When the (001) facet of rock salt hafnium mononitride (11.3 Å film) is calculated with SevenNet-l3i5 (machine-learned potential), the specific surface energy is 1.5 J/m^2.
We ran PBE on the (001) facet of zinc tungstate (ZnWO4) in P2/c (5.0 Å film) and found that its specific surface energy is 0.4 J/m^2.
We ran MACE-MPA-0 (machine-learned potential) on the (11-20) facet of PbCdSTe in R3m (4.2 Å film) and found that its specific surface energy is 0.1 J/m^2.
We ran rigid-ion Morse (force field) on the (001) facet of zirconium oxide (ZrO2) in Pnma (19.4 Å film) and found that its specific surface energy is 0.9 J/m^2. Measurements on ZrO2 (monoclinic, P21/c) find a mean surface energy of 3.4 J/m² (surface enthalpy, anhydrous surface, averaged over facets, calorimetry on nanoparticles).
We ran AM05 on the (110) facet of palladium (Pd) in Fm-3m (12.5 Å film) (remark: doubtful: it includes the strain energy of another functional's geometry) and found that its specific surface energy is 1.9 J/m^2. Experimentally, Pd (fcc, Fm-3m) has a mean surface energy of 2.1 J/m².
We ran RPBE on the (110) surface of ZnTe in F-43m (8.6 Å film) (remark: doubtful: it includes the strain energy of another functional's geometry) and found that its specific surface energy is 0.2 J/m^2. In the lab, it shows a surface energy of 0.56 J/m² ((110) face, fracture energy, fracture experiments).
We ran LDA on the (010) facet of TiZrSi4 in Amm2 (5.4 Å film) (remark: doubtful: it includes the strain energy of another functional's geometry) and found that its specific surface energy is 2.3 J/m^2.
When the (010) surface of GaAlAs2 in Cm (10.0 Å film) is calculated with MACE-MPA-0 (machine-learned potential), the specific surface energy is 0.6 J/m^2.
When the (110) facet of rock salt indium(III) phosphide (7.8 Å film) is calculated with PBE, the specific surface energy is 0.5 J/m^2. In experiments on InP (F-43m), the surface energy is 0.86 J/m² (single crystal, (110) face, indentation bend fracture).
When the (010) facet of InSc3N4 in C2/m (4.8 Å film) is calculated with PBE (remark: doubtful: it includes the strain energy of another functional's geometry), the specific surface energy is 2.5 J/m^2.
When the (11-20) facet of Ga3As2Sb in P3m1 (6.2 Å film) is calculated with PBEsol, the specific surface energy is 0.6 J/m^2.
We ran PBE on the (110) surface of MnV in Pm-3m (8.0 Å film) (remark: doubtful: it includes the strain energy of another functional's geometry) and found that its specific surface energy is 3.1 J/m^2.
When the (11-20) facet of Al2AsBi in P3m1 (8.6 Å film) is calculated with AM05 (remark: doubtful: it includes the strain energy of another functional's geometry), the specific surface energy is 0.4 J/m^2.
We ran WC on the (11-20) facet of Al2GaP3 in P3m1 (5.8 Å film) (remark: doubtful: it includes the strain energy of another functional's geometry) and found that its specific surface energy is 1.0 J/m^2.
We ran revPBE+D3(BJ) on the (110) facet of aluminum nitride (AlN) in F-43m (15.5 Å film) (remark: doubtful: it includes the strain energy of another functional's geometry) and found that its specific surface energy is 2.9 J/m^2.
We ran PBE on the (11-20) facet of Hg5Se2Te3 in R3m (4.6 Å film) and found that its specific surface energy is 0.1 J/m^2.
We ran r2SCAN on the (001) facet of nickel monoaluminide (NiAl) in Pmmn (20.4 Å film) (remark: doubtful: it includes the strain energy of another functional's geometry) and found that its specific surface energy is 1.4 J/m^2.
We ran SevenNet-l3i5 (machine-learned potential) on the (11-20) facet of CuPt-ordered In2AsSb (8.9 Å film) and found that its specific surface energy is 0.3 J/m^2.
We ran rVV10 on the (100) facet of BiZnK in P4/nmm (11.8 Å film) (remark: doubtful: it includes the strain energy of another functional's geometry) and found that its specific surface energy is 0.3 J/m^2.
We ran PBE on the (0001) facet of elemental silver (Ag) in R-3m (21.8 Å film) and found that its specific surface energy is 0.8 J/m^2. Measurements on Ag (Fm-3m) find a mean surface energy of 1.14 J/m².
When the (010) facet of MoWTa in Fmm2 (4.5 Å film) is calculated with PBE (remark: doubtful: it includes the strain energy of another functional's geometry), the specific surface energy is 2.8 J/m^2.
We ran EAM (force field) on the (100) facet of CuAl in C2/m (11.3 Å film) and found that its specific surface energy is 1.4 J/m^2.
We ran MACE-MPA-0 (machine-learned potential) on the (100) surface of CaLi2 in I4/mmm (13.3 Å film) and found that its specific surface energy is 0.4 J/m^2.
When the (100) surface of matlockite-type BaFI in P4/nmm (11.5 Å film) is calculated with RPBE (remark: doubtful: it includes the strain energy of another functional's geometry), the specific surface energy is 0.2 J/m^2.
When the (11-20) surface of MgCd3SSe3 in R3m (10.6 Å film) is calculated with SevenNet-l3i5 (machine-learned potential), the specific surface energy is 0.3 J/m^2.
When the (100) surface of bct Sn in I4/mmm (11.9 Å film) is calculated with LDA (VWN) (remark: doubtful: it includes the strain energy of another functional's geometry), the specific surface energy is 0.6 J/m^2. Measurements on Sn (phase not stated) find a mean surface energy of 0.68 J/m² (at melting point).
We ran MACE-MPA-0 (machine-learned potential) on the (010) surface of Pb2ZrTiO6 in Amm2 (8.0 Å film) and found that its specific surface energy is 0.6 J/m^2.
We ran PBE on the (001) facet of B1 yttrium antimonide (18.6 Å film) and found that its specific surface energy is 0.5 J/m^2.
We ran MACE-MPA-0 (machine-learned potential) on the (11-20) facet of Zn3SSeTe in P3m1 (4.0 Å film) and found that its specific surface energy is 0.2 J/m^2.
When the (11-20) facet of Al3GaInAs5 in R3m (6.2 Å film) is calculated with MACE-MPA-0 (machine-learned potential), the specific surface energy is 0.6 J/m^2.
When the (100) facet of Sn2GeSiO8 in Cmm2 (9.6 Å film) is calculated with PBEsol, the specific surface energy is 1.1 J/m^2.
We ran LDA on the (11-20) facet of bismuth antimonide (BiSb) in R3m (6.6 Å film) and found that its specific surface energy is 0.6 J/m^2.